Computed values

LDA gives B3As2Sb [Imm2, No. 44] (+1.5% axial strain in the [010] direction) a volume of 14.9 Å3/atom.
r²SCAN-L gives SrPd2SiP [I4mm] a volume of 18.2 Å3/atom.
HISS+SOC gives Mo2S2SeTe [P3m1] a calculated bandgap of 0.00 eV.
r2SCAN gives ordered Mg0.75Cd0.25Te [P-43m, No. 215] (at 1 GPa) (remark: without LO-TO splitting) a highest Γ-point phonon frequency of 278 cm-1.
PBEsol predicts that MgBiS2Br [C2/m, No. 12] (remark: doubtful) has a directional harmonic mean hole mass ⟨1/mh*⟩⁻¹ of 1.153 mₑ.
PBEsol predicts that ordered In0.6Ga0.2Al0.2Sb [R3m, No. 160] has an elastic Debye temperature θD of 215.9 K.
MACE-MPA-0 (machine-learned potential) predicts that PbCdSnS3 (lead cadmium tin sulfide) [P3m1, No. 156] has an arithmetic mean of the Voigt and Reuss shear moduli of 19.33 GPa, an E_VRH of 52.04 GPa, a c11 of 76.44 GPa, a c12 of 46.11 GPa, a c13 of 45.19 GPa and a c33 of 81.51 GPa.
PBEsol predicts that HfPtSi [F-43m] has a lowest optical-branch frequency at the BZ center (negative for an imaginary mode) of 184.6 cm-1, an orientation-averaged phonon thermal conductivity at 300 K of 26.39 W/m·K and a direction-averaged lattice contribution to the thermal conductivity at 300 K with every element isotopically pure of 27.21 W/m·K.